[GGA-PBEsol] CoPd2Ni5 (R3m), Li substituting for Ni (site 3 of 5), 5% Li: density of states within about 0.4 eV of the Fermi level = 1.353 states/eV per atom, spin polarisation near the Fermi level = -64.57 %, net spin moment of the cell = 21.69 μB, largest spin moment on one atom = 1.829 μB